Computed values

* a free-standing (111) film of 5 cation layers cut from cubic P-43m ZrO2, with 1 HF taken up on each face per 45 Å² cell: LDA on r2SCAN+rVV10 geometries (remark: not checked against measurements; the film left that phase as it relaxed, and what it became depends on the search; the bare film was held to its symmetry) ΔE_ads per HF vs. the bare slab (exothermic if negative) -2.508 eV
* a free-standing (011) film of 8 cation layers cut from polar orthorhombic (Pca21) Hf0.5Zr0.5O2, polar axis c, Hf and Zr in alternate planes, in-plane lattice relaxed, with areas as cut, with 1 × (OH⁻ added on the positive face and H⁺ added on the negative face) per 37 Å² cell: one-shot HSE06 on r2SCAN+rVV10 orbitals and geometries (remark: not checked against measurements; rough, as the bare film leaves this phase) reaction energy relative to the bare film per pair of charges added to the surfaces, with uptake of H2O (negative if favorable) 0.626 eV
* unsupported 8-cation-layer (011) slab cleaved from ferroelectric o-HfO2 (Pca21), polar axis c, at -1.5% biaxial strain, with 1 × (OH⁻ added on the positive face and H⁺ added on the negative face) per 36 Å² cell: r2SCAN+rVV10 (remark: not checked against measurements; rough, as the bare film leaves this phase) reaction energy relative to the bare film per pair of charges added to the surfaces, with uptake of H2O (negative if favorable) -1.313 eV